Formula, Case, Method, Remark, Energy of the initial state relative to the neutral dangling bond alone and H2S in the gas [eV]
a Si dangling bond (backed by three Si) near the interface of HfO2 on Si(001), "0.7 Å into the Si from interface 2, the lower (001) face of Si against HfO2, total charge 0, reaction: Si• + H2S → Si-SH + H", r²SCAN+rVV10, "one path at one site in one model; the released atom ends up bonded, not free; the reactants have a lower arrangement; not checked against measurements", -0.19